DFT results

Compound  Case  Method  Remark  Result
bare W(110)  reaction HfCp2Me2 → Hf(C5H5)2Me* + Me* (HfCp2Me2 = bis(cyclopentadienyl)dimethylhafnium) at a full inhibitor layer of (dimethylamino)trimethylsilane (bound by SiMe3(NMe2) → SiC5H14N* + ½ H2; 2.0 per nm²), 1.48 nm² cell, gas at 10 Pa  transition-state theory on rev-vdW-DF2//r²SCAN+rVV10  not checked against measurements; a product has no bond to the surface, and might desorb; the inhibitors move aside, over an unknown barrier; with estimated vibrations  log10 of the reverse rate constant in s⁻¹ (250 °C) 0.9
bare TiN(100)  reaction RuO4 → RuO3* + O* at a full inhibitor layer of bis(dimethylamino)dimethylsilane (bound by SiMe2(NMe2)2 → SiC4H12N* + C2H6N*; 1.1 per nm²), less one molecule per cell,, 1.78 nm² cell, gas at 10 Pa  transition-state theory on optB88-vdW//r²SCAN+rVV10  not checked against measurements; from a constrained structure, not a true saddle; its electronic state is in doubt; other bonds change too; with estimated vibrations  log10 of the reverse rate constant in s⁻¹ (250 °C) -1.9; log10 of the reaction probability per collision (250 °C) 0.0
bare Mo(110) surface  reaction C4H7O* + H2 → butanal + H* at a full inhibitor layer of butanal (bound by butanal → C4H7O* + ½ H2; 5.9 per nm²), 1.54 nm² surface unit cell, gas-phase pressure of 10 Pa  transition-state theory on r²SCAN+rVV10  this method missed its lab check on layers' densities and losses; a lower path may exist; the reference surface relaxed to a lower form; the saddle may be that of another motion  log10 of the reverse rate constant in s⁻¹ (250 °C) -1.3; log10 of the reaction probability per collision (250 °C) -10.0